First-principles data

DFT (LDA) gives CdCaTe₂ (P4/mmm, tetragonal) a density of states within about 0.2 eV of the Fermi level of 0.307 states/eV per atom, a mean Fermi velocity of 3.812 10⁵ m/s, a shear modulus (Hill average) of 22.97 GPa, a Young's modulus (Hill average) of 59.97 GPa, an elastic constant C11 of 83.25 GPa and an elastic constant C12 of 47.11 GPa.

DFT-r2SCAN predicts that Rb₅CuSbAs (R3m, rhombohedral) (using the Cs₅CuSbAs cell parameters) (remark: without LO-TO splitting) has a highest zone-center phonon of 245 cm⁻¹.

Hartree-Fock gives Li₂CdSnBr₆ (R3, rhombohedral) a computed band gap of 9.13 eV.

DFT-PBEsol predicts that Mo₂RhNi (Pmmm, orthorhombic) (remark: without LO-TO splitting) has a highest zone-center phonon of 246 cm⁻¹.

DFT-PBEsol gives CaPdAu (Imma, orthorhombic) (remark: without LO-TO splitting) a highest zone-center phonon of 232 cm⁻¹.

DFT-r2SCAN gives Lu2OSeF2 (R-3m) (+1% biaxial strain in the (11-20) plane) a lattice constant c of 42.17 Å, a density of 8.960 g/cm³, a mean distance to the nearest neighbour of 2.341 Å, a shortest distance from F to its first shell of neighbours of 2.216 Å, a longest distance from F to its first shell of neighbours of 2.519 Å and a strain normal to the (11-20) plane of -0.849 %.

PET-OMat-S (machine-learned potential) predicts that Cu₃AgIn₂ (P1, triclinic) (remark: doubtful: the cell and its end members may not have kept one structure) has an energy of mixing from Ag2In and Cu2In in the C2/c structure of -3.619 meV/atom.

DFT-PBEsol gives CaTiTeO₆ (P312, trigonal) (remark: without LO-TO splitting) a highest zone-center phonon of 667 cm⁻¹.

DFT-HSE06 gives W₂NiAl₃ (R3̄m, rhombohedral) (under uniaxial strain of -3% in the [0001] direction) a volume of 13.3 Å³ per atom.

DFT-HSE06 gives stannite Cu₂HgSiTe₄ (+3% equibiaxial strain in (110)) a computed band gap of 0.50 eV.

r2SCAN+D3(BJ)-ATM gives Zn₂SnGe₂O₈ (C2/m, monoclinic) a mean electronic relative permittivity of 3.845 and a long-wavelength refractive index (mean over directions) of 1.961.

DFT-PBEsol gives CaAu₅Zn (I4̄m2, tetragonal) (remark: doubtful) a density of states within about 0.2 eV of the Fermi level of 0.399 states/eV per atom.

MS-PBEl predicts that Mg₂HgZn₂S₅ (I4̄m2, tetragonal) (external pressure of 1.5 GPa) has a computed band gap of 1.91 eV.

rVV10 predicts that Pb₂MgI₆ (P3̄1m, trigonal) has an elastic constant C13 of 10.62 GPa, an elastic constant C33 of 23.05 GPa, an elastic constant C44 of 5.87 GPa and a Poisson's ratio (Hill average) of 0.312.

DFT-PBEsol gives Na₂HgBr₃Cl (Amm2, orthorhombic) a transverse speed of sound in a polycrystal of 1.354 km/s and an elastic Debye temperature of 147.0 K.

MVS gives Hg₃SSeTe (Imm2, orthorhombic) a hole mass (harmonic mean over directions) of 0.163 m_e.

DFT-PBEsol predicts that PtNi7 (Fm-3m) has a computed band gap of 0.00 eV.

DFT-r2SCAN predicts that Pd₄AuSn (C2/m, monoclinic) (under uniaxial strain of +1.5% in the [001] direction) has a lattice constant a of 8.882 Å, a lattice constant b of 3.891 Å, a lattice constant c of 5.900 Å, a density of 12.71 g/cm³, a mean distance to the nearest neighbour of 2.786 Å and a shortest distance from Au to its first shell of neighbours of 2.813 Å.

DFT-r2SCAN gives SrAlSiN₃ (P2₁, monoclinic) a static dielectric constant of 11.9.

WC predicts that MgLaNiSi₂ (I4̄m2, tetragonal) has a computed band gap of 0.00 eV.

DFT-PBEsol gives CsInCl₂ (C2/c, monoclinic) a computed smallest direct gap of 2.349 eV.

mBEEF gives NaPd₃B (P6/mmm, hexagonal) a formation energy of -0.40 eV per atom.

DFT-PBEsol predicts that CaRuN (P4₂/mmc, tetragonal) has a bulk modulus of 129 GPa.

GW (G₀W₀@r2SCAN) gives CsKRb₂Mg₄P₄ (I4mm, tetragonal) (+1% equibiaxial strain in (100)) a computed smallest direct gap of 2.609 eV.

DFT-PBEsol gives Zn₂PtAg (Pmmm, orthorhombic) a density of 12.34 g/cm³, a mean distance to the nearest neighbour of 2.679 Å, a lattice constant a of 2.812 Å, a lattice constant b of 3.601 Å, a lattice constant c of 5.764 Å and a mean distance from the Zn site to its 14 nearest neighbours of 2.872 Å.

DFT (LDA) predicts that InGa₃As₄ (R3m, rhombohedral) has a formation energy of -0.28 eV per atom.

DFT-HSE06 gives HfZr₃C₂N₂ (Pmmm, orthorhombic) a density of states within about 0.2 eV of the Fermi level of 0.186 states/eV per atom.

rVV10 gives Hf₃SSe₂Te₃ (P3m1, trigonal) (-1.5% equibiaxial strain in (0001)) (remark: without LO-TO splitting) a highest zone-center phonon of 277 cm⁻¹.

DFT-PBEsol predicts that nickel (Pm3̄n, cubic) has a magnetic moment of 0.59 μB per atom. Measurements on Ni (fcc, Fm-3m) find a saturation moment per atom of 0.616 μB (ground state, T = 0).

rev-vdW-DF2 predicts that wurtzite indium antimonide (shear strain of +5.4% between the [11̄00] and [0001] directions) has an energy relative to the unstrained cell of 4.797 meV/atom and a shear stress of 0.779 GPa.

DFT (LDA) gives Ag₂PbSe₂Te (Cmc2₁, orthorhombic) a density of states within about 0.4 eV of the Fermi level of 0.428 states/eV per atom.

DFT-PBEsol predicts that PbRuTeO₆ (P312, trigonal) (external pressure of 5 GPa) (remark: without LO-TO splitting) has a highest zone-center phonon of 644 cm⁻¹.